First-principles data

amorphous In-Ga-Zn oxide (In:Ga:Zn = 1:4:1), O atom (bonded to 3 Ga; to 2 Ga without the defect; 3.47 Å from the defect) at an O vacancy (charge 0; the missing O was bonded to 3 Ga; nearest metals Ga at 1.4 Å, Ga at 1.7 Å, Ga at 2.0 Å, Ga at 3.3 Å and Ga at 3.7 Å) by r²SCAN (remark: such values missed their lab check; a learned potential made the glass; includes a lasting rearrangement of the glass) => quadrupole coupling C_Q of ¹⁷O 5.48 MHz, field-gradient asymmetry η 0.28
(001)-oriented polar orthorhombic Hf₀.₅Zr₀.₅O₂ (space group Pca2_1) between short-circuited tantalum-terminated TaN(111) electrodes, 8 cation planes thick, ordered alloy, rock-salt TaN strained to fit the film, abrupt single-domain model, polarization counted from cubic fluorite, with 1/2 O removed and 1/2 N added for each outermost cation at its top interface, polarized away from the top interface by LDA on r²SCAN+rVV10 geometries (remark: the same calculation in HSE06 missed its lab check; an electrode reconstructed) => electron barrier (interface that the polarization points away from) 1.12 eV, electron barrier (interface that the polarization points toward) 1.55 eV, hole barrier (interface that the polarization points away from) 2.88 eV, hole barrier (interface that the polarization points toward) 2.45 eV
reaction Ti(N(CH3)2)4(g) + 2 SiH3CH3(g) → TiSi2(s) + 2 HN(CH3)2(g) + 2 CH3NCH2(g) + 2 H2(g) + 2 CH4(g) by CCSD(T) with measured sublimation enthalpies and rev-vdW-DF2's formation energy of the solid => reaction enthalpy at 298 K 1.30 eV
hexagonal lanthanum oxide (space group P3̄m1), Al_La-F_O associate, charge 0, spin 1/2, on the O site with 6 La at a mean 2.73 Å, about C1 symmetry, nucleus: La with 7 O at 2.41 to 2.97 Å, 3.76 Å from the atom with the most spin by PBEsol on HSE06 geometries (remark: the cell is far too small for this state; the isotropic part lacks core polarization) => isotropic ¹³⁹La hyperfine coupling a 26.9 MHz, axial ¹³⁹La hyperfine coupling b (A∥ = a + 2b) 8.99 MHz
clean (110) surface of molybdenum, band of the bend of CH bonded to two C and Ru (the 5th highest in wavenumber of 6 such; 2 modes per cell) at the reacting site after the step RuCp2 → Ru(C5H5)* + C5H5*, computational cell 1.1 nm² in area by r²SCAN+rVV10 (remark: such values missed their lab check in r2SCAN+rVV10; the product may have lower forms) => harmonic wavenumber (intensity-weighted mean) 882 cm-1, harmonic wavenumber with D in place of H 703 cm-1
ZnEt2 adsorbed on β-Si3N4(0001) with 6.0 Si-H and 6.0 NH per nm², intact molecule, surface coverage 0.67 nm^-2 by RPBE-D3//r²SCAN+rVV10 (remark: not checked against measurements) => adsorption energy (negative if bound) -0.68 eV
free-standing wurtzite (P6_3mc) ZnO(0001) slab with 7 cation layers, 2×2 surface cell, positive face with 2 OH⁻ added, negative face with 2 H⁺ added, 1 Ca replacing Zn per 36 Å² cell, located in the middle layers by PBEsol on r²SCAN+rVV10 geometries (remark: not checked against measurements) => solution energy (taking up rock-salt CaO and giving off wurtzite ZnO) 0.638 eV per Ca
rhombohedral lanthanum aluminate (space group R3̄c), Pd_La center by G₀W₀@r²SCAN + r²SCAN relaxation energies (remark: less sure for a partly filled d or f shell; r2SCAN misplaces the host's 4f levels; the host's gap may be too narrow; not converged with the cell's size; not checked against measurements) => transition level above valence band (+1/0) 0.87 eV, transition level above valence band (-2/-3) 4.73 eV
Zn₂SnO₄ (P₄₁₂₂) with 12.5% Mo substitution for Zn (3.1×10²¹ cm⁻³), periodically repeated neutral dopants, site with 6 O neighbors, r2SCAN lattice constants of the pristine host, no SOC by r²SCAN (remark: not checked against measurements; the Fermi level is uncertain) => Fermi level above the conduction band edge 1.774 eV
H-decorated C_Si near the interface of SiO₂ on 4H-SiC(112̄0), 6.8 Å on the 4H-SiC side of interface 1 by r²SCAN (remark: one site in one model; this method missed its lab check) => C-H bond length (charge state 0) 1.096 Å, harmonic C-H stretch wavenumber (charge state 0) 2834 cm-1, anharmonic C-H stretch wavenumber (charge state 0) 2551 cm-1, harmonic C-D stretch wavenumber (charge state 0) 2081 cm-1, anharmonic C-D stretch wavenumber (charge state 0) 1932 cm-1
platinum in place of an tungsten atom in amorphous WN, mean of the per-site values by r²SCAN (remark: not checked against measurements; a learned potential made the glass; some hops differ from the host atom's; some hops don't start from their lowest state; only 2 sites gave a value; sites were chosen for an easy hop of the host's atom) => binding energy to a neighbouring W vacancy (positive if they attract) -0.72 eV
CH3C(CH)N adsorbed on Al/Cu-terminated θ-CuAl2(101) by rev-vdW-DF2 (remark: the surface itself rearranges) => net Bader charge on the adsorbate -2.33 e, work function change on adsorption (one adsorbate per 1.41 nm²) -0.36 eV, highest harmonic wavenumber of the adsorbate 3032 cm-1
In-Ga-Zn oxide (amorphous, 2:1:3 metal atomic ratio), H atom (neighbours Zn at 1.67 Å (which has 3 O), Ga at 1.81 Å (4 O); nearest O at 2.37 and 2.53 Å) at interstitial H (charge -1; as H on metal; nearest metals Zn at 1.7 Å, Ga at 1.8 Å, In at 2.6 Å, Ga at 3.0 Å and Zn at 3.0 Å) by LAK on r²SCAN geometries (remark: such values missed their lab check, which had only other elements; a learned potential made the glass; usually not the lowest form at this charge) => quadrupole coupling C_Q of ²H 0.072 MHz, field-gradient asymmetry η 0.05
the reaction H2O* + Cl* → HCl* + OH* on Ni/Si-terminated NiSi(010) (axes b < a < c) by harmonic transition-state theory on RPBE//rev-vdW-DF2 => log10 of the forward rate constant in s⁻¹ (200 °C, per site at unit coverages) 9.5, log10 of the forward rate constant in s⁻¹ (300 °C, per site at unit coverages) 10.1, log10 of the forward rate constant in s⁻¹ (400 °C, per site at unit coverages) 10.5, log10 of the backward rate constant in s⁻¹ (300 °C, per site at unit coverages) 11.5
gaseous Sn(OtBu), name: (tert-butoxo)tin by G0W0@ωB97X-D3(BJ)//ωB97X-D3(BJ) (remark: not checked against measurements) => binding energy of occupied level 7 (counted from the highest, with levels of like energy grouped) 12.4 eV, binding energy of occupied level 8 (counted from the highest, with levels of like energy grouped) 13.1 eV, binding energy of occupied level 9 (counted from the highest, with levels of like energy grouped) 13.6 eV, binding energy of occupied level 10 (counted from the highest, with levels of like energy grouped) 14.1 eV, binding energy of occupied level 11 (counted from the highest, with levels of like energy grouped) 14.3 eV, binding energy of occupied level 12 (counted from the highest, with levels of like energy grouped) 15.4 eV
Mn_3 on the (101) surface of α-cristobalite SiO₂ bearing 4.9 F atoms per nm², most favorable lying-down configuration by r²SCAN+rVV10 (remark: the flat form isn't level) => shortest Mn-Mn distance within the cluster 2.76 Å, shortest distance to a surface F atom 2.71 Å, net Bader charge on the cluster 0.15 e, net Hirshfeld spin moment on the cluster 14.8 μB, adhesion energy against the free cluster frozen in this shape (positive if bound) 0.35 eV
clean (111) surface of rhodium, C atom (bonded to O and Co; one of 2 alike) of intact adsorbed dicobalt hexacarbonyl tert-butylacetylene, surface concentration Γ = 1.01 nm⁻² by RPBE ΔSCF on r²SCAN+rVV10 geometries (remark: not checked against measurements; partly dissociated, with a bond stretched by over 18%; at best metastable, as a reacted form is lower) => core-level C 1s binding-energy shift (relative to C bonded to O and Co in gaseous CCTBA, a mean over 6 such atoms, after adding the adsorbate-free surface's work function) -2.48 eV
gas-phase dissociative ionization e⁻ + HfF(NMe2) → HfF + NMe2⁺ (rearranged) + 2 e⁻ by PBE0-D3(BJ)//ωB97X-D3(BJ) (remark: not checked against measurements) => thermochemical threshold energy at 0 K 9.71 eV
NbI₅ adsorbed on Si-terminated NbSi₂(101̄2) precovered with 9.8 H per nm², slab area 1.53 × 10⁻¹⁴ cm² per cell by RPBE//rev-vdW-DF2 (remark: the same calculation in rev-vdW-DF2 missed its lab check on clean surfaces; the surface itself rearranges; the layer rearranges into a higher form than its reference, and a lower one may exist) => adsorption energy (negative if bound) -0.04 eV
wurtzite GaN alloyed with Be and Ge at 4.17% and 4.17% of the cation sites, respectively, cell and ions relaxed to zero stress, single Ga₄₄Be₂Ge₂N₄₈ SQS cell by r²SCAN+rVV10 (remark: not checked against measurements) => electromechanical coupling kt² 1.4 %
clean MgO(100), Ti atom (bonded to 4 O, and to O of the surface) of intact adsorbed Ti(OiPr)4, surface concentration Γ = 0.57 nm⁻² by HSE06 ΔSCF on r²SCAN+rVV10 geometries (remark: its lab check passed, but had no case like this; its calibration, in a metal, may not carry over; less sure, as electrons probably drifted into a level that the hole pulls down; less sure for a transition metal in a compound) => core-level Ti 2p3/2 binding energy (from the vacuum level of the adsorbate-free surface, calibrated to one measured line) 462.05 eV
ordered AlSb₀.₅As₀.₅ (space group P4̄m2), C_Al center, ordered phase of the alloy by r²SCAN+rVV10 with HSE06 band edges (remark: this method missed its lab check) => highest stable charge 1 e, lowest stable charge -1 e
2-atom Al nanocluster on a single-layer 1T-SnS₂ nanosheet, lowest total energy among the structures sampled, no cluster-surface reaction by HSE06+D3(BJ)//r²SCAN+rVV10 (remark: the same calculation in r2SCAN+rVV10 missed its lab check; rests on an intact structure that is metastable against reacting with the surface) => binding energy per atom against free atoms (positive if bound) 2.51 eV
InGaZnO₄ in the amorphous phase, Ga atom (bonded to 4 O; 3.64 Å from the defect) at an O vacancy holding two H (charge 0; as one H on metal and a hydroxyl; the missing O was bonded to 3 In; nearest metals In at 2.0 Å, In at 2.2 Å, In at 2.3 Å, Zn at 3.0 Å and In at 3.2 Å) by HSE06 on r²SCAN geometries (remark: such values missed their lab check; a learned potential made the glass; includes a lasting rearrangement of the glass) => quadrupole coupling C_Q of ⁷¹Ga 25.0 MHz
reaction Co(tmeda)Cl2(g) + 3 SiH2I2(g) → CoSi2(s) + tmeda(g) + SiCl2(g) + 3 H2(g) + 3 I2(g), tmeda: tetramethylethylenediamine by ωB97M-V with measured sublimation enthalpies and rev-vdW-DF2's formation energy of the solid (remark: this method missed its lab check) => reaction enthalpy at 298 K 3.86 eV
SiH₄(ads) on Si-terminated t-WSi₂(112) (W precoverage = 18.5 nm⁻²), slab area 1.24 × 10⁻¹⁴ cm² per cell by optB88-vdW//rev-vdW-DF2 (remark: the same calculation in rev-vdW-DF2 missed its lab check on clean surfaces; an adsorbed state may be short-lived; it may split as it lands; the layer is metastable) => adsorption energy (negative if bound) -2.67 eV
sapphire (alumina), Hf_Al-Si_Al associate, charge -1, spin 1/2, about C3 symmetry, nucleus: Al with 6 O at 1.84 to 1.99 Å, 3.23 Å from the atom with the most spin, mean of 3 alike by DD-PBE0 on HSE06 geometries (remark: this charge is never the stable one; the isotropic part lacks core polarization) => isotropic ²⁷Al hyperfine coupling a -3.84 MHz, axial ²⁷Al hyperfine coupling b (A∥ = a + 2b) 0.55 MHz
perovskite SrZrO3 with 1 Ce for Zr in 8 formula units, stress-free, space group P-1, pseudocubic axes a ≤ b ≤ c, single domain at 0 K and fixed strain by DFT-LDA (remark: the same calculation in r2SCAN+rVV10 missed its lab check) => mean static permittivity 34.1, static permittivity along a 37.5, static permittivity along b 31.5, static permittivity along c 33.3
amorphous indium-gallium oxide (3:1 In:Ga), In atom (neighbours O at 2.02, 2.14, 2.19, 2.22 and 2.26 Å; nearest metal In at 3.18 Å), quenched, defect-free, sample ID 6 by r²SCAN (remark: not checked against measurements; a learned potential made the glass) => initial-state In 1s binding-energy shift (relative to its element's mean in the defect-free film) 0.38 eV
amorphous Ga-Zn oxide (Ga:Zn = 5:1), 11 non-hydroxyl O atoms (those within 4 Å of the defect) at interstitial H (charge +1; as a hydroxyl; nearest metals Ga at 2.3 Å, Zn at 2.3 Å, Ga at 2.7 Å, Ga at 3.0 Å and Ga at 3.6 Å) by r²SCAN (remark: not checked against measurements; a learned potential made the glass; without the cell's charged background, about 0.2 eV higher per unit of positive charge) => mean initial-state O 1s binding-energy shift (relative to the same atoms without the defect) -0.07 eV
4H-SiC (space group P63mc), Pd on Si's site, 4H polytype, charge 0, spin 1, on the hexagonal site of Si, about Cs symmetry, nucleus: C with 4 Si at 1.88 to 1.89 Å, 4.76 Å from the atom with the most spin, mean of 3 alike by DD-PBE0 on HSE06 geometries (remark: the ground state is unsure) => isotropic ¹³C hyperfine coupling a 7.25 MHz, axial ¹³C hyperfine coupling b (A∥ = a + 2b) 1.46 MHz, net spin on the atom (in its Voronoi cell) 0.027 electrons
trinickel silicide (space group Pm3̄m), V_Ni–Br complex, 11 Ni and 1 Si neighbouring Br, after migration of one Si from its own sublattice to that of Ni, energy to create the vacancy included, Br supplied by HBr liberating H₂, Ni removed to a pure Ni reservoir by RPBE on rescaled r²SCAN geometries (remark: not checked against measurements) => solution energy (without zero-point energy) 5.19 eV, solution energy (with zero-point energy from r2SCAN) 5.19 eV